Calculated properties

K2GaCl5 (C2/c) by r²SCAN+rVV10 -> formation energy -1.8 eV/atom
NiPd3Pt2Si3 (Amm2) by DFT-PBE -> density 11.14 g/cm³, cohesive energy 5.21 eV/atom, states at Fermi level 0.21 per eV per atom
Ba2CuTeO6 (C2/m) by DFT (r2SCAN) -> largest atomic moment 0.64 μB, magnetisation 0.00 T, lead of parallel spins over the best other order -13 meV per magnetic atom
PbFCl-type lanthanum fluorosulfide by r²SCAN+rVV10 -> formation energy -3.5 eV/atom
K3TlO2 (P-4m2) by DD-r²SCANH with spin-orbit coupling -> excess of the least direct gap over the band gap by DD-r2SCANH 0.84 eV
WOsAl2Si2 (P4/mmm) by DFT (r2SCAN) -> density 9.81 g/cm³, energy above competing phases 55 meV/atom, cohesive energy 5.85 eV/atom, states at Fermi level 0.11 per eV per atom
Li2VS2 (P-3m1) by r²SCAN+rVV10 -> magnetic moment 0.0 μB/atom
Rb2MnICl3 (I4mm) by r²SCAN+U+rVV10 fit to orders, Monte Carlo -> Néel temperature by the fit to orders 37 K
Ca2Co3Fe2O10 (P1) by DFT (r2SCAN) (remark: the magnetic order is undecided) -> largest atomic moment 3.82 μB, lead of parallel spins over the best other order -3 meV per magnetic atom
Cs3Ni2O5 (Cm) by r²SCAN+U -> calculated band gap 0.4 eV
Zr3Nb2Si4 (P41212) by DFT (r2SCAN) -> volume 17 Å³/atom
V2Cl5F (Fdd2) by DFT (r2SCAN) -> largest atomic moment 1.54 μB, magnetisation 0.00 T, lead of parallel spins over the best other order -4.2 meV per magnetic atom